## Ba4O18Sn3Sr2Tc3 in P4/mmm, #123
HSE06 hybrid DFT results
formation energy per atom: -2.2 eV atom⁻¹

## InMoO3 in Cm, #8
r2SCAN meta-GGA results
magnetic moment: 0.0 Bohr magnetons per atom

## SrTe4Y2 in Pnma, #62
r2SCAN+rVV10 results
formation energy per atom: -1.8 eV atom⁻¹

## Zn2SnAs2Te in P3m1
r2SCAN+rVV10 results
formation energy per atom: -0.3 eV atom⁻¹

## BaGeSb2 in I-42d, #122
r2SCAN meta-GGA results
density ρ: 5.40 g cm⁻³
energy relative to competing phases: 141 meV atom⁻¹
cohesive energy (E_coh): 3.28 eV atom⁻¹
DOS at the Fermi level: 0.12 per eV per atom

## AlScSe5Zr in P3m1, #156
r2SCAN+rVV10 results
density ρ: 4.63 g cm⁻³
energy relative to competing phases: 26 meV atom⁻¹
cohesive energy (E_coh): 4.93 eV atom⁻¹

## Au2GeS4Zn in I-4, #82
r2SCAN meta-GGA results
density ρ: 5.83 g cm⁻³
energy relative to competing phases: 145 meV atom⁻¹
cohesive energy (E_coh): 3.30 eV atom⁻¹

## SrZr2NbN5 in Cmc21
r2SCAN meta-GGA results
density ρ: 6.06 g cm⁻³
energy relative to competing phases: -29 meV atom⁻¹
cohesive energy (E_coh): 6.40 eV atom⁻¹